compound & space group & system & theory & DOS near EF (about ±0.4 eV) [states/eV per atom] \\
\hline
Y3NiIn2Ga3 & P31m, trigonal & Cd-for-Ga substitution, 1/9 substitution & vdW-DF3-opt1 & 0.425 \\